* HfS2Cl2 (space group C2/m), sheet, 1 layer: r2SCAN+D3(BJ) VBM depth below vacuum 6.38 eV
* gallium aluminum arsenide GaAl₆As₇ (space group I-4m2, no. 119), neutral Liᵢ, calculated in a cell of 28 atoms: DFT-HSE06 calculated largest gap near E_F 1.843 eV, calculated occupied-unoccupied gap 0.000 eV
* manganese zinc fluoride MnZnF₄ (space group P2₁/c, no. 14), (010) surface plane, 7.2 Å thick: DFT-r2SCAN (remark: not the ground state) electron affinity (EA) 4.02 eV
* scandium iron selenide Sc₆FeSe₂ (space group P-62m, no. 189), (10-10) surface plane, 12.7 Å thick: DFT (LDA) calculated energy band gap 0.00 eV
* W₂Si₁₄GeC₁₅ (space group Cm, no. 8): DFT-HSE06 near-Fermi-level density of states (DOS, window half-width ≈ 0.4 eV) 0.090 states/eV per atom
* scandium palladium silicide Sc₂PdSi₂, (100) film, roughly 13 angstroms thick, using the ordered phase's crystallographic axes: MS1 near-Fermi-level density of states (DOS, window half-width ≈ 0.2 eV) 0.567 states/eV per atom
* Cd₃Hg₃S₅Te (space group Cm, no. 8), neutral Va_S (site 3 of 3), supercell size: 36 atoms, reference: pure elements: SevenNet-l3i5 (machine-learned potential) formation enthalpy 1.78 eV
* Ca₄PtAu intermetallic (space group P4/mmm, no. 123), (101) surface plane, 8.1 Å thick: DFT-HSE06 calculated energy band gap 0.00 eV
* copper niobium oxide Cu₃Nb₂O₈ (space group P-1, no. 2), (010) surface plane, 14.4 Å thick: PBEsol+DMFT (remark: not the ground state) largest long-lived d-shell local moment in the paramagnetic state 0.925 μB, maximum equal-time d-shell moment 1.367 μB
* lithium calcium gallium nitride LiCaGaN₂ (space group P2₁/c, no. 14), (010) surface plane, 13.8 Å thick: PBEsol+D3 VBM depth below vacuum 3.77 eV
* CoNiCu₂ intermetallic (space group R3m, no. 160), neutral Va_Ni, calculated in a cell of 36 atoms: DFT-r2SCAN near-Fermi-level density of states (DOS, window half-width ≈ 0.4 eV) 0.683 states/eV per atom, DOS spin polarization near E_F -59.29 %, total magnetization of the cell 21.18 μB, largest atomic spin magnetic moment 1.935 μB
* hafnium nickel arsenide HfNi₂As₂ (space group P-3m1, no. 164): DFT-r2SCAN near-Fermi-level density of states (DOS, window half-width ≈ 0.2 eV) 0.551 states/eV per atom
* MgZrSb (space group I4/mmm), (001) surface, 22.1 Å film: rev-vdW-DF2 near-Fermi-level density of states (DOS, window half-width ≈ 0.2 eV) 0.504 states/eV per atom
* zinc molybdenum oxide Zn₃Mo₂O₉ (space group P2₁/m, no. 11), Ge_Zn (site 2 of 3), substitution level 1/6: DFT-HSE06 unit-cell edge length a 7.820 Å, unit cell dimension b 7.188 Å, c 8.463 Å, avg. dopant–NN distance (5 neighbors) 2.212 Å, volumetric strain based on volume per atom 2.169 %
* Sr4CuNi3Ge2Si2 (space group Fmm2): optPBE-vdW (remark: doubtful: it relaxed to a cell whose proportions differ from the given one's by over 8%) near-Fermi-level density of states (DOS, window half-width ≈ 0.4 eV) 0.715 states/eV per atom, E_mix (ref. Sr₂Ni₂GeSi and Sr₂Cu₂GeSi, both P4mm) 11.17 meV/atom
* alpha-cristobalite AlPO₄, Zn_Al, substitution level 1/4: DFT-r2SCAN (remark: doubtful) ΔE_sub 6.98 eV
* magnesium scandium zirconium oxide MgSc₂ZrO (space group P4/mmm, no. 123), neutral Va_Zr, calculated in a cell of 40 atoms: DFT-PBEsol near-Fermi-level density of states (DOS, window half-width ≈ 0.4 eV) 0.705 states/eV per atom
* MoRuRhCo intermetallic (space group Pm, no. 6), neutral Co_Mo (site 1 of 2), calculated in a cell of 32 atoms: DFT-HSE06 near-Fermi-level density of states (DOS, window half-width ≈ 0.4 eV) 0.456 states/eV per atom, DOS spin polarization near E_F 1.17 %, total magnetization of the cell 14.69 μB, largest atomic spin magnetic moment 2.379 μB
* Zr₄Ag intermetallic (space group I4/m, no. 87), (110) surface plane, 10.0 Å thick: DFT-r2SCAN average nearest-neighbor distance ⟨d_NN⟩ 2.929 Å, film thickness (nucleus to nucleus) 8.464 Å, closest atom–atom distance 2.845 Å
* GaAlBAs₃ (space group Imm2, no. 44): DFT-r2SCAN (remark: doubtful) effective mass of electrons 0.18 mₑ
* PuOBr(100) (space group P4/nmm, no. 129), 8.1 Å thick: DFT-PBEsol (remark: doubtful) near-Fermi-level density of states (DOS, window half-width ≈ 0.2 eV) 1.931 states/eV per atom, DOS spin polarization near E_F 100 %
* NiGeO3 (space group R-3): DFT-r2SCAN (remark: doubtful) harmonic mean of the directional hole effective masses 4.049 mₑ
* barium iridium platinum germanide Ba₂IrPt₃Ge₄ (space group P-4m2, no. 115), neutral Va_Pt (4-fold site), calculated in a cell of 30 atoms: DFT-PBEsol near-Fermi-level density of states (DOS, window half-width ≈ 0.4 eV) 0.528 states/eV per atom
* BaSr intermetallic (space group P6₃/mmc, no. 194): DFT-PBEsol near-Fermi-level density of states (DOS, window half-width ≈ 0.4 eV) 1.506 states/eV per atom